Computed values

r2SCAN meta-GGA predicts that a neutral Ge interstitial in Ge10SiC (Cm) (36-atom cell) (remark: doubtful: the average over energy may be far from the value at the Fermi level itself, and can even change the other way) has a DOS within ~0.4 eV of EF of 0.057 states/eV per atom.

SevenNet-l3i5 (machine-learned potential) predicts that the (101) Sr2PdIn2Sn4 surface (I4/mmm) (film thickness 17.0 Å) has a surface energy per unit area of 0.46 J/m².

r2SCAN meta-GGA predicts that the (111) L12 USn3 surface (film thickness 10.5 Å) (remark: not the ground state; doubtful) has a net spin moment of 0.62 μ_B/atom.

DFT (PBEsol) gives Nb2Co3Zn2 (R-3m) a transverse acoustic velocity vT in polycrystalline form of 2.249 km s⁻¹ and a ΘD (elastic) of 316.0 K.

WC predicts that the (11-20) Ta4SnC2P surface (P-6m2) (film thickness 6.5 Å) has a DOS within ~0.2 eV of EF of 0.469 states/eV per atom.

PET-OMat-S+D3(BJ) (machine-learned potential) predicts that Hg2ZnCd3S2Se4 (P1) has an E_f of -0.47 eV/atom.

HSE06 hybrid DFT gives the point defect O_Cl (site 1 of 3) in CsCaMnCl6 (C2) (1 out of 18) a computed occupied-unoccupied gap of 1.901 eV, a net spin magnetic moment per cell of 11 Bohr magnetons and a largest single-site spin moment (m_max) of 3.853 Bohr magnetons.

DFT (PBEsol) predicts that EuFCl (P4/nmm) has a mean atomic volume of 18.6 Å^3/atom.

r2SCAN+D4 predicts that CuAsF5 (C2/c) (remark: not the ground state) has a mean atomic volume of 13.2 Å^3/atom.

HSE06 hybrid DFT gives the point defect V_Ga^{×} (12-fold site) in ScZnGa5 (P4/mmm) (28-atom cell, μi = μi(pure element)) (remark: doubtful: it includes the strain energy of another functional's geometry) a ΔEf of 0.24 eV.

DFT (PBEsol) gives Si substituting for C in Hf2CN (R3m) (1 in 7) a DOS within ~0.4 eV of EF of 0.317 states/eV per atom.

HSE06 hybrid DFT predicts that the (11-20) AgGaTe2 surface (R3m) (film thickness 6.7 Å) (remark: doubtful: it includes the strain energy of another functional's geometry) has a surface energy per unit area of 0.14 J/m².